DFT results

Calculations on IrRhGe4 in P4/mmm with PBEsol+DMFT yield a largest lasting moment of a d shell in the paramagnet of 0.012 μB, a largest instantaneous moment of a d shell of 1.147 μB and a mass enhancement of the quasiparticles of 1.012.

With PBEsol+DMFT, we obtain for tetragonal ZnCoTe2 in P-4m2, No. 115 a largest lasting moment of a d shell in the paramagnet of 2.821 μB and a largest instantaneous moment of a d shell of 2.864 μB.

With PBEsol+DMFT, we obtain for MnRu2Co3 in C2/m a largest lasting moment of a d shell in the paramagnet of 1.193 μB, a largest instantaneous moment of a d shell of 2.386 μB and a mass enhancement of the quasiparticles of 1.772.

With PBEsol+DMFT, we obtain for Ti3B2O in C2/c a largest lasting moment of a d shell in the paramagnet of 0.000 μB, a largest instantaneous moment of a d shell of 1.514 μB and a mass enhancement of the quasiparticles of 1.098.

Calculations on monoclinic RbCr5S8 in C2/m, No. 12 with PBEsol+DMFT yield a largest lasting moment of a d shell in the paramagnet of 3.068 μB and a largest instantaneous moment of a d shell of 3.290 μB.

With PBEsol+DMFT, we obtain for Fe13Ga3 in Amm2 (at 10 GPa) a largest lasting moment of a d shell in the paramagnet of 2.199 μB and a largest instantaneous moment of a d shell of 2.527 μB.

With PBEsol+DMFT, we obtain for monoclinic InPd4BiSb2 in Cm, No. 8 (ordered Imm2 structure) a largest lasting moment of a d shell in the paramagnet of 0.016 μB, a largest instantaneous moment of a d shell of 0.711 μB and a mass enhancement of the quasiparticles of 1.014.

Calculations on monoclinic CuAg2N in C2/m, No. 12 (fixed CuAg2O cell) with PBEsol+DMFT yield a largest lasting moment of a d shell in the paramagnet of 0.012 μB, a largest instantaneous moment of a d shell of 0.543 μB and a mass enhancement of the quasiparticles of 1.015.

With PBEsol+DMFT, we obtain for monoclinic HfZrMoO6 in Cm, No. 8 a largest lasting moment of a d shell in the paramagnet of 1.760 μB and a largest instantaneous moment of a d shell of 2.171 μB.

Calculations on trigonal InNiGaF6 in P312, No. 149 with PBEsol+DMFT yield a largest lasting moment of a d shell in the paramagnet of 1.938 μB and a largest instantaneous moment of a d shell of 1.953 μB.

With PBEsol+DMFT, we obtain for monoclinic Ta2Mo5 in C2/m, No. 12 a largest lasting moment of a d shell in the paramagnet of 0.067 μB, a largest instantaneous moment of a d shell of 1.747 μB and a mass enhancement of the quasiparticles of 1.069.

With PBEsol+DMFT, we obtain for trigonal CoPt2Ni9 in P-3m1, No. 164 a largest lasting moment of a d shell in the paramagnet of 1.619 μB and a largest instantaneous moment of a d shell of 1.885 μB.

Calculations on orthorhombic Fe4PtPdNi2 in Cmmm, No. 65 (P = 5 GPa) with PBEsol+DMFT yield a largest lasting moment of a d shell in the paramagnet of 2.305 μB and a largest instantaneous moment of a d shell of 2.631 μB.

With PBEsol+DMFT, we obtain for rhombohedral Fe3Ni5 in R-3m, No. 166 ((0001) plane strained biaxially by -0.8%) a largest lasting moment of a d shell in the paramagnet of 1.829 μB and a largest instantaneous moment of a d shell of 2.381 μB.

With PBEsol+DMFT, we obtain for orthorhombic Co3Ni3GeSi5 in Pmm2, No. 25 ((001) plane strained biaxially by -1%) a largest lasting moment of a d shell in the paramagnet of 0.296 μB, a largest instantaneous moment of a d shell of 1.352 μB and a mass enhancement of the quasiparticles of 1.547.

With PBEsol+DMFT, we obtain for Fe3Ir8 in C2/m a largest lasting moment of a d shell in the paramagnet of 1.168 μB, a largest instantaneous moment of a d shell of 2.147 μB and a mass enhancement of the quasiparticles of 1.795.